Computed values

compound  symmetry  theory  width of the energy window where the principal components of Re ε differ in sign [eV]  chroma √(a*² + b*²)  L*  a*  color coordinate b*  minimum plasma energy over polarizations [eV]
Zr3O2  R-3c  r²SCAN  0.00  4  75.2  2  3  1.45
Ho3SnTe2  Immm  r²SCAN  0.00  1  67  0.00  1  3.77